Calculations on 2H-NiBaO3 (-2% [0001] uniaxial strain) with SevenNet-0 (machine-learned potential) yield a softest optical mode frequency at q = 0 (negative if unstable) of 46.63 cm⁻¹.

With rVV10, we obtain for trigonal LiI in No. 164 (-0.5% [1-100] uniaxial strain) a softest optical mode frequency at q = 0 (negative if unstable) of 45.43 cm⁻¹.

With PET-MAD-S 1.6 (machine-learned potential), we obtain for monoclinic YAcNa2S4 in No. 10 (P = 3 GPa) a softest optical mode frequency at q = 0 (negative if unstable) of 59.66 cm⁻¹.

With HISS, we obtain for Sr2Au3Si in R-3m a softest optical mode frequency at q = 0 (negative if unstable) of 20.89 cm⁻¹.

With SevenNet-0 (machine-learned potential), we obtain for rhombohedral Al3Zn2 in No. 166 a softest optical mode frequency at q = 0 (negative if unstable) of 35.35 cm⁻¹.

Calculations on B2 RuTi in No. 221 (applied [001]–[110] shear of +2.25%) with HSE06 yield a softest optical mode frequency at q = 0 (negative if unstable) of 225.4 cm⁻¹.

Calculations on Y2C electride (under biaxial strain of +1.6% in the (0001) plane, other dimensions fixed) with PET-OMAD-S (machine-learned potential) yield a softest optical mode frequency at q = 0 (negative if unstable) of 126.3 cm⁻¹.

With MACE-MPA-0 (machine-learned potential), we obtain for orthorhombic PdTi5 in No. 65 (uniaxial strain ∥ [100]: +3%, transverse dimensions constant) a softest optical mode frequency at q = 0 (negative if unstable) of 46.85 cm⁻¹.

With rVV10, we obtain for monoclinic IBr in No. 14 (P = 3 GPa) a softest optical mode frequency at q = 0 (negative if unstable) of 27.00 cm⁻¹.

With vdW-DF2, we obtain for tetragonal Pt2TiMgSr in No. 119 a softest optical mode frequency at q = 0 (negative if unstable) of 85.61 cm⁻¹.

With r²SCAN, we obtain for tetragonal Cd4BeSe5 in No. 82 a softest optical mode frequency at q = 0 (negative if unstable) of 52.42 cm⁻¹, an average κL at 300 K of 4.382 W/mK, a phonon thermal conductivity perpendicular to the c-axis at 300 K of 4.522 W/mK, a lattice thermal conductivity κL along c at 300 K of 4.103 W/mK and a mean phonon thermal conductivity κph at 300 K, excluding phonon-isotope scattering of 4.455 W/mK.

Calculations on orthorhombic AlInTe3 in No. 36 with SevenNet-l3i5+D3(BJ) (machine-learned potential) yield a softest optical mode frequency at q = 0 (negative if unstable) of 14.37 cm⁻¹.

With r²SCAN, we obtain for orthorhombic CoYLa in No. 71 (+1.6% [100] uniaxial strain) a softest optical mode frequency at q = 0 (negative if unstable) of 52.49 cm⁻¹.

Calculations on SrLaInSn in F-43m with r²SCAN yield a softest optical mode frequency at q = 0 (negative if unstable) of 93.46 cm⁻¹.

With SevenNet-0 (machine-learned potential), we obtain for SrZrP2O8 in P-3m1 a softest optical mode frequency at q = 0 (negative if unstable) of -37.87 cm⁻¹.

Calculations on CaZr2TeO8 in Cmmm (+3% biaxial strain in the (001) plane) with HSEsol yield a softest optical mode frequency at q = 0 (negative if unstable) of 104.4 cm⁻¹.